Computed values

With r²SCAN, we obtain for the (101̄1) Ga1 Mg2 Ni3 surface (R3̄m) (top layer Mg, then Ni) an electron work function of 4.02 eV.
Calculations on the (010) F6 H6 O2 Zr1 surface (C2/c) (top layer 2 H, then 2 F, from the bulk band edges) with HSE yield an electron affinity (EA) of 1.68 eV.
Calculations on MnPtSb (F-43m) with r²SCAN yield an unsigned on-site spin magnetic moment (Mn, w/ SOC) of 4.11 μ_B and a total ms (with SOC) of 4.15 μB per formula unit.
With r²SCAN, we obtain for the (101̄0) C2 Sc3 Sn2 Zr1 surface (P3m1) (top layer Sn (out of Sc₂Sn), then ScZr (out of ScZrSn) and 2 C) an electron work function of 3.53 eV.
Calculations on Cr1 Sb1 Se3 (P2₁/m) with r²SCAN+rVV10 yield an energy of exfoliation of 17.9 meV Å⁻², an E_exfol/atom of 46 meV per atom and an exfoliation energy from a more stable stacking of 18.8 meV Å⁻².
With r²SCAN with HSE06 band edges, we obtain for Hᵢ in Ag6 O8 Se1 Si1 (I4₁/amd) (reservoirs: phases into which the host would decompose) (remark: further charges may be stable) a formation energy with the Fermi level at midgap of 0.87 eV.
With HSE, we obtain for the (001) surface of CsAuTe (Pmma) (ending in CsTe over 2 Au, from the bulk band edges) an electron affinity (EA) of 2.21 eV.
With r²SCAN, we obtain for a dilute Ni solute in BaNb4O6 (P4/mmm) (remark: it replaces Nb) a solution enthalpy at the solid solubility limit of 2.41 eV, a volume change of the host lattice of -5.5 Å³ per solute atom and a μ_solute of 1.0 μ_B.
Calculations on Li(Ag) in Ag2 Li1 P1 S4 (I4̄2m) (under the most favorable growth conditions for the defect) with r²SCAN with HSE06 band edges yield a formation energy at the VBM for charge state 0 of 0.01 eV.
With r²SCAN with HSE06 band edges, we obtain for Sb on Ge's site in Cu2CdGeTeS3 (Cm) a free-to-bound emission linewidth at 300 K (hole capture in charge state 0) of 0.24 eV.
Calculations on Hᵢ in Cr1 N3 Sr2 (P1̄) with r²SCAN with HSE06 band edges yield a (+/−) defect level above the top of the valence band of 1.24 eV and a (+/−) defect level below the bottom of the conduction band of 0.71 eV.
Calculations on Ir vacancy in IrSbAs (P21/c) with r²SCAN with HSE06 band edges (remark: further charges may be stable) yield a free-to-bound emission linewidth at 300 K (electron capture in charge state 0) of 0.19 eV.
With r²SCAN, we obtain for the (100) Al18 Mg3 Ti2 surface (Fd3̄m) (top layer MgAl₄, then 2 Al) an electron work function of 3.97 eV.
Calculations on Cl migration by the vacancy mechanism in ZnSe (zinc-blende, on Se's site, paired with a vacancy of Se, charge +3) with RPA+ on r²SCAN's orbitals (remark: The guest and the vacancy have formal charges of one sign, so they may repel, and be kept together only by the definition; this method missed its lab check) yield a migration energy barrier for 3D percolation of 1.42 eV.
Calculations on Be(Si) in Be1 Na2 O4 Si1 (P2₁/c) with r²SCAN with HSE06 band edges (remark: further charges may be stable) yield a zero-phonon line for hole capture in charge state -2 of 3.30 eV, a relaxation energy E_rel (hole capture, initial charge -2) of 1.08 eV, an average phonon energy for hole capture in charge state -2 of 71 meV, a lower bound on the Huang–Rhys factor S for hole capture in charge state -2 of 15.3, a classical barrier ΔEb for non-radiative hole capture in the -2 charge state of 1.14 eV and a peak photon energy emitted if hole capture by the -2 charge state is radiative of 2.22 eV.
Calculations on a random mixed crystal of LaV₀.₇₅Y₀.₂₅O₃ (Pnma) with r²SCAN+U yield an alloy formation energy relative to the end members of 33.1 meV per atom, an interaction parameter Ω of 0.883 eV per shared site, a mass per unit volume of 6.33 g/cm³ and a departure of the cell volume from Vegard's law (positive if larger) of 0.8 %.